We ran DFT-r2SCAN on cleavage through a sheet of Sn on Cu sites in the (100) plane of Cu [Fm$\bar{3}$m] (Sn areal density 3.92 nm⁻², i.e. 1 per 4 in-plane primitive cells, uncharged cell, interlayer spacing 1.79 Å at the cut) (remark: this method missed its lab check) and found that its relaxed ΔW$_{sep}$ per Sn atom (bulk-to-surface E$_{seg}$, negative if embrittling) is -1.51 eV and its relative change in relaxed W$_{sep}$ vs. the pure crystal is -27.2 %.